Calculated properties

MoTiN₂ (Pmm2, No. 25), neutral Mo_Ti, vs. pure elements, 32 atoms/cell by PET-OMAD-S (machine-learned potential) → formation energy 2.4 eV
GaBP2 (R3m), neutral Ga vacancy, 28-atom cell, from the pure elements by PBEsol → formation energy 1.9 eV
Hf2GeSiO8 (I-4), neutral O vacancy (next to 1 Ge), 24-atom cell, from the pure elements by MACE-MPA-0 (machine-learned potential) → formation energy 4.2 eV
Al₅Mo (P6₃22, No. 182), neutral V_Mo, Mo-rich environment, 48 atoms per supercell by AM05 (remark: doubtful: it includes the strain energy of another functional's geometry) → formation energy 3.2 eV
RuSeTe (Pmn2₁, No. 31), neutral Seᵢ, vs. pure elements, 24 atoms/cell by PBEsol (remark: doubtful: it includes the strain energy of another functional's geometry) → formation energy 3.9 eV
Sn₅Ge₇ (C2, No. 5), neutral Ge_Sn (site 2 of 3), Sn-rich environment, 24 atoms per supercell by rev-vdW-DF2 (remark: doubtful: it includes the strain energy of another functional's geometry) → formation energy -0.1 eV
Li2Ag4SnGe (R-3m), neutral Ge-on-Li antisite, 32-atom cell, from the pure elements by PET-OMAD-S (machine-learned potential) → formation energy 1.7 eV
Ni2MnSi (Fm-3m), neutral Ni vacancy, 32-atom cell, from the pure elements by SCAN (remark: doubtful: it includes the strain energy of another functional's geometry) → formation energy 0.5 eV
NbTaSe₂Te₂ (P6̄m2, No. 187), neutral V_Te, vs. pure elements, 24 atoms/cell by r2SCAN (remark: doubtful: it includes the strain energy of another functional's geometry) → formation energy 1.6 eV
AlInCdO₄ (R3m, No. 160), neutral Al_In, vs. pure elements, 28 atoms/cell by SevenNet-l3i5 (machine-learned potential) → formation energy -2.6 eV
AlGaIn₂O₆ (P6̄m2, No. 187), neutral V_O (next to 1 Al), vs. pure elements, 30 atoms/cell by MACE-MPA-0 (machine-learned potential) → formation energy 5.0 eV
GaAg₂Li (Fm3̄m, No. 225), neutral V_Ga, vs. pure elements, 32 atoms/cell by PBEsol → formation energy 1.6 eV
Co₂RuTa (P4/mmm, No. 123), neutral Ru_Ta, vs. pure elements, 32 atoms/cell by r2SCAN → formation energy 1.9 eV
AlB2-type HfB2 (P6/mmm), neutral B vacancy, 24-atom cell, B-rich by r2SCAN → formation energy 3.8 eV
WMoSe4 (P-3m1), neutral H interstitial, 36-atom cell, from the pure elements by optB86b-vdW (remark: doubtful: it includes the strain energy of another functional's geometry) → formation energy 1.2 eV
AlGaN₂ (Cm, No. 8), neutral Gaᵢ, vs. pure elements, 48 atoms/cell by PBE → formation energy 8.8 eV
HfSi5N8 (I-4), neutral N vacancy (next to 3 Si), 28-atom cell, from the pure elements by PBEsol (remark: doubtful) → formation energy 4.9 eV
Cd₃SeTe₂ (I4̄m2, No. 119), neutral V_Se, vs. pure elements, 30 atoms/cell by optB88-vdW (remark: doubtful: it includes the strain energy of another functional's geometry) → formation energy 2.1 eV
Mg₃Sb₂ (C2/m, No. 12), neutral V_Sb, biaxially strained by -2% in the (101̄0) plane, supercell of 30 atoms, magnesium-rich by PBEsol → formation energy 1.3 eV
AgAu₃ (C2/m, No. 12), neutral Oᵢ, Au-rich environment, 36 atoms per supercell by SevenNet-0 (machine-learned potential) → formation energy 0.8 eV
Ge₅Si₇ (P3m1, No. 156), neutral V_Ge (site 4 of 5), Si-rich environment, 36 atoms per supercell by LDA (remark: doubtful: it includes the strain energy of another functional's geometry) → formation energy 3.4 eV
LiB₄Ge (Pmmm, No. 47), neutral V_B (site 2 of 2), vs. pure elements, 24 atoms/cell by PET-MAD-S 1.6 (machine-learned potential) → formation energy 1.5 eV
Si₅C₄Ge (Cm, No. 8), neutral Ge_Si (next to 3 C), vs. pure elements, 30 atoms/cell by LDA (remark: doubtful: it includes the strain energy of another functional's geometry) → formation energy 0.9 eV
B20 RuSi, neutral Ru_Si, Si-rich environment, 32 atoms per supercell by PET-OMAD-S (machine-learned potential) → formation energy 4.5 eV